DFT results

Crystal	Space group	Functional	Remark	Highest optical phonon frequency at Γ [cm⁻¹]
Co5Ni	P4/mmm	HSE06	doubtful: the run may have ended in a false, metastable or unconverged electronic or spin state; without LO-TO splitting	303